DFT results

We ran r2SCAN+rVV10 on P4/nmm Bi2OS2(001) on Pnma BaH2(001), fit 2 and found that its interface separation energy is 0.455 J m-2, its shortest distance across the interface is 2.66 Å and its interface dipole (ID) is 1.23 eV.
We ran r2SCAN+rVV10 on a film of P63/mmc Nb4AlC3(0001) on R-3c AlF3(0001) (remark: this method failed a lab check: work of separation) and found that its interface separation energy is 2.03 J m-2.